Within r2SCAN meta-GGA, the (10-10) surface of Al4CoSr (space group #191) (non-spin-polarized) is found to have a γ_surf of 0.85 J/m2. Within r2SCAN meta-GGA, the (10-17) surface of Pd3Al4Ge (space group R3m) is found to have a γ_surf of 1.31 J/m2. Within r2SCAN meta-GGA, the (100) surface of Li4CuGaSe4 (space group P21/m) is found to have a γ_surf of 0.29 J/m2. Within r2SCAN meta-GGA, the (111) surface of Pd13Si2 (space group #2) is found to have a γ_surf of 1.51 J/m2. Within r2SCAN+U, the (100) surface of Mg3NiO4 (space group #221) is found to have a γ_surf of 1.12 J/m2. The (001) surface of BiCu (space group #51) was studied in optB86b-vdW, where its γ_surf equals 0.25 J/m2. Within r2SCAN meta-GGA, the (11-1) surface of O5TiW (space group #9) (remark: may be polar) is found to have a γ_surf of 0.55 J/m2. Within r2SCAN meta-GGA, the (11-20) surface of C6InNb12Si4Sn (space group #174) is found to have a γ_surf of 1.90 J/m2.